Computed values

Q: What does DFT-HSE06 give for an O vacancy with added NH near the interface of amorphous SiO2 on amorphous InGaZnO4 (1.6 Å into the amorphous SiO2 from interface 1) (remark: one site in one model; the passivant doesn't stay bonded at the defect; this method missed its lab check)?
A: The transition level above valence band of amorphous InGaZnO4 (+2/0) is 0.11 eV.